Simulation summary

When an O atom (bonded to 2 In and 1 Ga at 1.87 to 2.20 Å) in amorphous InGaZnO4 (defect-free, quenched sample 8) is calculated with DFT (r2SCAN) (remark: such values missed their lab check; a learned potential made the glass), the nuclear quadrupole coupling constant C_Q of ¹⁷O is 4.04 MHz and the η (EFG) is 0.50.
When an ordered monolayer of the silanetriol C4H12O3Si (O-H* + R-Si(OH)3 → O-Si(OH)2R* + H2O, R = butyl) on SiO₂(101) (α-cristobalite, 4.9 single Si-OH/nm²) (2.45 molecules/nm², 1 per cell) is calculated with rev-vdW-DF2 (remark: the silanes aren't cross-linked), the tail gauche bond count is 0 per cell, the average number of bonds formed with the substrate is 1 per molecule and the adsorbate silicon to surface oxygen bond length is 1.66 Å.